DFT results

BaRhAsO₆ in P-31c by r2SCAN -> formation enthalpy -1.67 eV atom⁻¹
Ti₄Ni₄GeSi₃ in Pm, uniaxial strain ε = +0.5% along [100] by PBEsol -> longest Ti–neighbour distance in the first coordination sphere 3.253 angstrom, ⟨ε_⊥⟩ -0.135 %